Simulation summary

r²SCAN+rVV10 on rescaled r²SCAN geometries predicts that S migration by the interstitial mechanism in ZrSi2 [Cmcm] (at rest S takes a site of Si and pushes that atom out) (remark: not checked against measurements) has a classical (010) in-plane migration barrier (no ZPE) of 1.17 eV and an Em in the (010) plane (incl. r2SCAN ZPE) of 1.16 eV.
PBEsol on r²SCAN+rVV10 geometries gives a free-standing HfO2 slab (parent phase: polar orthorhombic Pca21, orientation: (011), cation layers: 8) (polar axis c, 1 O²⁻ added on the positive face and 1 O²⁻ removed from the negative face per 37 Å² cell) (remark: not checked against measurements; includes the effect of the field from its faces' net charge; the bare film is only metastable; it may have no barrier to the lower form; only metastable) a reaction energy per pair of charges placed on the surfaces, relative to the clean slab (negative if favourable) of 0.066 eV.
HSE06 on r²SCAN geometries predicts that interstitially incorporated Mg in amorphous Na2Si2O5 (q = +2, mean over supercells) (remark: not checked against measurements; a learned potential made the glass; a lower path may be missing) has a barrier to diffuse 10 Å from its lowest-energy site of 2.94 eV.
PBEsol on HSE06 geometries gives La on Al's site next to interstitial Cu in alpha-Al2O3 [R-3c] (charge +3, spin 1, about C1 symmetry, nucleus: Cu with 6 O at 1.87 to 1.93 Å and 1 Al at 2.27 Å, part of the defect and with the most spin) (remark: transition-metal guests' couplings missed their lab check; the orbital term is left out, and may be large) a dipolar ⁶³Cu hyperfine coupling A_dip (A∥ = A_iso + 2A_dip) of -8.97 MHz.